Calculated properties

SnTi₂CGe₂ (space group P3m1) / rev-vdW-DF2 / heat of formation 0.16 eV atom⁻¹
Co3Pd (space group P-6m2) / DFT-r2SCAN (remark: doubtful: it includes the strain energy of another functional's geometry) / heat of formation 0.07 eV atom⁻¹
Nb₂AgCu (space group P4mm) / DFT-PBEsol / heat of formation 0.21 eV atom⁻¹
LaScTa₂O₈ (space group P2) / rSCAN / heat of formation -3.50 eV atom⁻¹
B2 CoGa / RPBE (remark: doubtful: it includes the strain energy of another functional's geometry) / heat of formation -0.17 eV atom⁻¹ [measured: formation enthalpy = -71 kJ/mol (B2)]
HfGeO₄ (space group P-42₁m) / revTPSS / heat of formation -2.52 eV atom⁻¹
MgZnW₂O₈ (space group P2) / revTPSS (remark: doubtful: it includes the strain energy of another functional's geometry) / heat of formation -2.10 eV atom⁻¹
cubic CaTiO₃ / WC / heat of formation -3.17 eV atom⁻¹ [measured: CaTiO3 (Pnma): formation enthalpy = -1660.6 kJ/mol (298 K)]
ScTaO₄ (space group Cmmm) / DFT (LDA) (remark: doubtful: it includes the strain energy of another functional's geometry) / heat of formation -3.54 eV atom⁻¹
Eu₆ZnIn (space group P-6m2) / DFT-PBEsol / heat of formation -0.19 eV atom⁻¹
Si₂As₂O (space group I4/mmm) / DFT-PBE / heat of formation -0.56 eV atom⁻¹
CuZn2O3 (space group P63mc) / r²SCAN+D3(BJ) (remark: doubtful: it includes the strain energy of another functional's geometry) / heat of formation -1.24 eV atom⁻¹